Simulation summary

| Compound | Space group | Theory | Anisotropic Eliashberg Tc [K] |
|---|---|---|---|
| ScTiAl6 | Fm-3m, No. 225 | anisotropic Eliashberg theory in PBEsol | 0.0 |